Calculated properties

Task: estimate the DFT (r2SCAN) result for cleavage through a sheet of In on Cu sites in the (111) plane of Cu (Fm-3m) (18.09 In per nm² or 1 per primitive cell of the plane, neutral cell, cut between atomic planes 2.06 Å apart) (remark: this method missed its lab check).
Answer: relaxed ΔW_sep per In atom (bulk-to-surface E_seg, negative if embrittling) -0.68 eV and relative change in relaxed W_sep vs. the pure crystal -62.9 %